diamond-cubic Ge in Fd3̄m, #227, point defect Ag(Ge), at the measured lattice, charge +1 / r²SCAN (remark: the ground state's spin is unsure) / atoms-in-molecules (AIM) charge of one germanium atom 2.4 Å from the defect's center -0.01 e / mean Bader charge per atom for 3 Ge atoms lying 2.5 Å from the defect center 0.07 e / mean Bader charge per atom for 9 Ge atoms lying 4.0 Å from the defect center 0.01 e / mean Bader charge per atom for 2 Ge atoms lying 4.1 Å from the defect center 0.00 e / atoms-in-molecules (AIM) charge of one germanium atom 4.7 Å from the defect's center 0.00 e